## intermetallic Ni₂RhZn₄ in I4/mmm, tetragonal
r²SCAN results
electric field gradient V_zz at Zn: 7.54 ×10²¹ V/m²
Zn quadrupolar asymmetry parameter η_Q: 0.64
Zn quadrupolar coupling magnitude: 22.2 MHz
highest NQR transition frequency for Zn: 6.24 MHz

## holmium iron germanide HoFe₂Ge₂ in I4/mmm, tetragonal
r²SCAN results
electric field gradient V_zz at Fe: -0.15 ×10²¹ V/m²
Fe quadrupolar asymmetry parameter η_Q: 0.00
electric field gradient V_zz at Ge: 6.33 ×10²¹ V/m²
Ge quadrupolar asymmetry parameter η_Q: 0.00
Ge quadrupolar coupling magnitude: 30.0 MHz
highest NQR transition frequency for Ge: 5.00 MHz

## rubidium platinum iridium oxide RbPtIrO₆ in P312, trigonal
r²SCAN results
electric field gradient V_zz at Rb: -2.35 ×10²¹ V/m²
Rb quadrupolar asymmetry parameter η_Q: 0.00
Rb quadrupolar coupling magnitude: 7.59 MHz
highest NQR transition frequency for Rb: 3.79 MHz
electric field gradient V_zz at O: -8.61 ×10²¹ V/m²
O quadrupolar asymmetry parameter η_Q: 0.54

## potassium tantalum oxide KTa₅O₁₃ in Pbcm, orthorhombic
r²SCAN results
electric field gradient V_zz at K: -3.10 ×10²¹ V/m²
K quadrupolar asymmetry parameter η_Q: 0.62
K quadrupolar coupling magnitude: 4.53 MHz
highest NQR transition frequency for K: 2.40 MHz